rSCAN gives ScAlO$_3$ (space group #161) a formation enthalpy of -3.6 eV per atom. DFT-r2SCAN predicts that ordered SrZr$_{0.5}$Ti$_{0.5}$O$_3$ (space group #25) (remark: doubtful: it includes the strain energy of another functional's geometry) has a formation enthalpy of -3.5 eV per atom.